DFT results

1. Cd1 Te2 Zn1 (R3m, no. 160), Cr_Zn: r2SCAN+rVV10 with HSE06 band edges (remark: further charges may be stable) number of singly occupied orbitals in the +1 charge state 3, number of singly occupied orbitals in the 0 charge state 4, number of singly occupied orbitals in the -1 charge state 5